Simulation summary

Compound  Symmetry  Theory  Energy of mixing from Na4GaI5 and Na4GaCl5 in the C2/m structure [meV/atom]
Na4GaICl4  C2/m  r²SCAN+rVV10  27.86